First-principles data

Formula & Symmetry & Theory & Volume [Å³/atom] \\
\hline
KAgCdSeS & P-1, #2 & SOGGA & 26.2 \\